DFT results

| Crystal | Symmetry | Case | Method | Remark | Result |
|---|---|---|---|---|---|
| D023-ZrGa3 | I4/mmm | isolated Si solute atom | DFT-r2SCAN | it replaces Ga | enthalpy of dissolution per solute atom at saturation 0.48 eV; solute misfit volume -2.0 Å³ per solute atom |
| cementite-type Cr3C | - | dilute substitutional Sc on the Cr site | DFT-r2SCAN | - | enthalpy of dissolution per solute atom at saturation 1.82 eV; solute misfit volume 6.3 Å³ per solute atom |
| hexagonal NbSi2 | - | isolated As solute atom | DFT-r2SCAN | it replaces Si | enthalpy of dissolution per solute atom at saturation 0.66 eV; solute misfit volume 2.1 Å³ per solute atom |
| L12 TiPt3 | Pm-3m | dilute Si solute | DFT-r2SCAN | it replaces Ti | enthalpy of dissolution per solute atom at saturation 1.59 eV; solute misfit volume -1.7 Å³ per solute atom; binding energy Eb of the most strongly bound adjacent solute–vacancy pair 0.10 eV |
| Ti3SiN | Cmcm | isolated Sn solute atom | DFT-r2SCAN | it replaces Si | enthalpy of dissolution per solute atom at saturation 0.53 eV; solute misfit volume 8.5 Å³ per solute atom |
| rock-salt HfN | Fm-3m | isolated Fe solute atom | DFT-r2SCAN | it replaces Hf | enthalpy of dissolution per solute atom at saturation 1.72 eV; solute misfit volume -2.3 Å³ per solute atom; impurity magnetic moment 3.1 Bohr magnetons |
| anti-CdI2-type Ti2O | P-3m1 | isolated Fe solute atom | DFT-r2SCAN | it replaces Ti | enthalpy of dissolution per solute atom at saturation 1.83 eV; solute misfit volume -1.2 Å³ per solute atom; impurity magnetic moment 3.1 Bohr magnetons |
| LaAlGe | I41md | dilute P solute | DFT-r2SCAN | it replaces Ge | enthalpy of dissolution per solute atom at saturation 0.95 eV; solute misfit volume -4.6 Å³ per solute atom |
| ε-TaN | P-62m | isolated Sb solute atom | DFT-r2SCAN | it replaces Ta | enthalpy of dissolution per solute atom at saturation 3.12 eV; solute misfit volume 4.1 Å³ per solute atom |
| rock-salt ScSe | Fm-3m | isolated Rh solute atom | DFT-r2SCAN | it replaces Se | enthalpy of dissolution per solute atom at saturation 0.14 eV; solute misfit volume 4.8 Å³ per solute atom |
| AlB2-type TaB2 | - | isolated Cu solute atom | DFT-r2SCAN | it replaces B | enthalpy of dissolution per solute atom at saturation 0.50 eV; solute misfit volume 7.6 Å³ per solute atom; binding energy Eb of the most strongly bound adjacent solute–vacancy pair -0.24 eV |
| AlB2-type MgB2 | P6/mmm | isolated Fe solute atom | DFT-r2SCAN | it replaces Mg | enthalpy of dissolution per solute atom at saturation 0.85 eV; solute misfit volume -4.9 Å³ per solute atom; impurity magnetic moment 3.0 Bohr magnetons |